scalar-relativistic r2SCAN predicts that an isolated neutral Cr–Xe atom pair (state: lowest found, ratio: interaction energy / unscreened nuclear repulsion energy) (remark: not checked against measurements) has a screening function (0.7 Å apart) of 0.0245, a screening function (0.8 Å apart) of 0.0176, a screening function (0.9 Å apart) of 0.0130, a screening function (1 Å apart) of 0.00953, a screening function (1.1 Å apart) of 0.00691 and a screening function (1.2 Å apart) of 0.00510.
scalar-relativistic r2SCAN gives an isolated neutral Mo–Cs atom pair (state: lowest found, ratio: interaction energy / unscreened nuclear repulsion energy) (remark: not checked against measurements) a screening function (0.8 Å apart) of 0.0157, a screening function (0.9 Å apart) of 0.0113, a screening function (1 Å apart) of 0.00830, a screening function (1.1 Å apart) of 0.00610, a screening function (1.2 Å apart) of 0.00448 and a screening function (1.3 Å apart) of 0.00330.
scalar-relativistic r2SCAN predicts that an isolated neutral Ca–Ru atom pair (state: lowest found, ratio: interaction energy / unscreened nuclear repulsion energy) (remark: not checked against measurements) has a screening function (2 Å apart) of -0.000222.
scalar-relativistic r2SCAN gives an isolated neutral N–Kr atom pair (state: lowest found, ratio: interaction energy / unscreened nuclear repulsion energy) (remark: not checked against measurements) a screening function (0.9 Å apart) of 0.0185, a screening function (1 Å apart) of 0.0125, a screening function (1.1 Å apart) of 0.00838, a screening function (1.2 Å apart) of 0.00568, a screening function (1.3 Å apart) of 0.00393 and a screening function (1.4 Å apart) of 0.00282.
scalar-relativistic r2SCAN predicts that an isolated neutral O–Zr atom pair (state: lowest found, ratio: interaction energy / unscreened nuclear repulsion energy) (remark: not checked against measurements) has a screening function (0.15 Å apart) of 0.343, a screening function (0.2 Å apart) of 0.269, a screening function (0.25 Å apart) of 0.213, a screening function (0.3 Å apart) of 0.168, a screening function (0.35 Å apart) of 0.133 and a screening function (0.4 Å apart) of 0.107.
scalar-relativistic r2SCAN gives an isolated neutral Be–W atom pair (state: lowest found, ratio: interaction energy / unscreened nuclear repulsion energy) (remark: not checked against measurements; lacks spin-orbit coupling, which matters here) a screening function (0.7 Å apart) of 0.0260, a screening function (0.8 Å apart) of 0.0180, a screening function (0.9 Å apart) of 0.0123, a screening function (1 Å apart) of 0.00850, a screening function (1.1 Å apart) of 0.00594 and a screening function (1.2 Å apart) of 0.00429.
scalar-relativistic r2SCAN gives an isolated neutral Nb–Sn atom pair (state: lowest found, ratio: interaction energy / unscreened nuclear repulsion energy) (remark: not checked against measurements) a screening function (0.35 Å apart) of 0.0968, a screening function (0.4 Å apart) of 0.0759, a screening function (0.45 Å apart) of 0.0609, a screening function (0.5 Å apart) of 0.0501, a screening function (0.6 Å apart) of 0.0347 and a screening function (0.7 Å apart) of 0.0238.
scalar-relativistic r2SCAN predicts that an isolated pair of neutral B and La atoms (lowest electronic state found, the interaction energy over the bare nuclei's repulsion) (remark: not checked against measurements; r2SCAN's free La atom has a configuration that isn't the lowest in CCSD(T)) has a screening function (1.4 Å apart) of 0.00218, a screening function (1.5 Å apart) of 0.00108, a screening function (1.6 Å apart) of 0.000255, a screening function (1.8 Å apart) of -0.000779 and a screening function (2 Å apart) of -0.00126.
scalar-relativistic r2SCAN predicts that an isolated neutral Li–Tc atom pair (state: lowest found, ratio: interaction energy / unscreened nuclear repulsion energy) (remark: not checked against measurements; r2SCAN's free Tc atom has a configuration that isn't the lowest in CCSD(T)) has a screening function (2 Å apart) of -0.000420 and a screening function (2.2 Å apart) of -0.00108.
scalar-relativistic r2SCAN predicts that an isolated neutral He–Se atom pair (state: lowest found, ratio: interaction energy / unscreened nuclear repulsion energy) (remark: not checked against measurements) has a screening function (0.7 Å apart) of 0.0400, a screening function (0.8 Å apart) of 0.0269, a screening function (0.9 Å apart) of 0.0180, a screening function (1 Å apart) of 0.0122, a screening function (1.1 Å apart) of 0.00842 and a screening function (1.2 Å apart) of 0.00605.
scalar-relativistic r2SCAN predicts that an isolated pair of neutral Sc and Tc atoms (lowest electronic state found, the interaction energy over the bare nuclei's repulsion) (remark: not checked against measurements; r2SCAN's free Tc atom has a configuration that isn't the lowest in CCSD(T)) has a screening function (0.9 Å apart) of 0.0121, a screening function (1 Å apart) of 0.00793, a screening function (1.1 Å apart) of 0.00518, a screening function (1.2 Å apart) of 0.00328, a screening function (1.3 Å apart) of 0.00195 and a screening function (1.4 Å apart) of 0.00104.
scalar-relativistic r2SCAN predicts that an isolated pair of neutral As and Re atoms (lowest electronic state found, the interaction energy over the bare nuclei's repulsion) (remark: not checked against measurements) has a screening function (0.8 Å apart) of 0.0111 and a screening function (0.9 Å apart) of 0.00764.